Simulation summary

Q: What does ωB97X-D3(BJ) give for gaseous WHCl3 (name: trichlorohydridotungsten)?
A: The net Hirshfeld charge on the W atom is 0.43 e, the net Hirshfeld charge on the H atom is -0.08 e, the Hirshfeld charge per Cl atom is -0.12 e, the Hirshfeld spin density on W is 1.62, the Hirshfeld spin density on H is 0.03 and the Hirshfeld ρ_s per Cl atom is 0.12.

Task: estimate the PBEsol (partly with r²SCAN force constants) + T-matrix and Boltzmann transport result for a calcium-on-zinc substitution in B4 ZnO (N_defect = 1E+20 cm-3, zero defect charge) (remark: the same calculation in r2SCAN missed its lab check).
Answer: average phonon-defect scattering rate at 1.5 THz due to force-constant changes only 5.0 ns⁻¹, average phonon-defect scattering rate at 2 THz due to force-constant changes only 33 ns⁻¹, average phonon-defect scattering rate at 3 THz due to force-constant changes only 27 ns⁻¹ and average phonon-defect scattering rate at 4 THz due to force-constant changes only 10 ns⁻¹

Q: What does PBEsol at r²SCAN's lattice give for N on Si's site next to interstitial F in diamond cubic Si (space group Fd-3m) (charge 0, C1 but nearly Cs symmetry)?
A: The F-Si bond distance at the defect in the 64-site cell with one k-point is 1.639 Å and the mean N–Si distance over 3 neighbors of the defect N atom in a 64-site cell with one k-point is 1.834 Å.

Task: estimate the HSE06 ΔSCF on r²SCAN+rVV10 geometries result for a Br atom (in Br2HHfS; bonded to Hf; one of 2 alike) of the adsorbed product of the step O-HfBr3* + H2S → O-HfBr2(SH)* + HBr (earlier: HfBr4 binds at O-H and loses Br as HBr) on OH-terminated α-cristobalite SiO2(101) bearing 4.9 single Si–OH groups per square nanometer (adsorbate coverage of 0.61 per nm²) (remark: its lab check passed, but had no case like this; the product may have lower forms).
Answer: Br 3d5/2 core-electron binding energy (CEBE) from the adsorbate-free substrate's vacuum level on a scale anchored to one measured line 74.85 eV

Q: What does RPBE on r²SCAN+rVV10 geometries give for a tetragonal P4mm BaTiO3(001) slab between two Co-terminated CoAl(001) contacts held at the same potential (thickness 17 cation planes, terminated by TiO2, CoAl in the CsCl structure strained to match the ferroelectric, abrupt junctions, single-domain state) (remark: not checked against measurements; carriers spilled into the film in r2SCAN+rVV10, so barriers and fields reflect a pinned band edge, not the interface)?
A: The electric field across the film thickness (negative when opposing the polarisation) is -1.9 MV/cm.

Task: estimate the r²SCAN result for Ti on C's site in 4H-SiC (space group P63mc) (on the 2b site with 4 Si neighbours at a mean 1.88 Å).
Answer: Bader charge of the Ti atom in charge state +3 1.22 e, Bader charge of the Ti atom in charge state +2 1.18 e, Bader charge of the Ti atom in charge state +1 1.03 e and Bader charge of the Ti atom in charge state -1 0.92 e

Task: estimate the LAK on r²SCAN geometries result for an O atom (neighbours In at 2.06 Å (which has 5 O), In at 2.08 Å (5 O), In at 2.11 Å (5 O); 2.65 Å from the defect) at interstitial H (charge 0; as H on metal; nearest metals In at 2.1 Å, In at 2.7 Å, In at 2.8 Å, Zn at 3.0 Å and In at 3.4 Å) in reduced-density amorphous InGaZnO4 (ρ = 5.53 g cm⁻³) (remark: a learned potential made the glass; this form is never the stable one in HSE06).
Answer: N_s↑ − N_s↓ in the atom's PAW sphere 0.001 electrons and p-orbital spin population in the atom's PAW sphere 0.022 electrons

Task: estimate the r²SCAN+rVV10 result for the reaction Hf-O + H2O → Hf-OH + H-O of one molecule with one Hf-O bond in vitreous Hf2Si2O5N2 (for a single Hf–O bond of 2.11 Å chosen as representative, the attacked Hf having 4 O and 2 N nearest neighbours and the leaving O having 1 Si and 2 Hf, at 97° and 100° to the bond) (remark: this method missed its lab check on reaction energies; a learned potential made the glass; other bonds change too; the search is unsure in glasses with a metal; the attacked bond doesn't fully break).
Answer: reaction energy relative to the gas-phase molecule and the pristine glass (negative = exothermic) -0.07 eV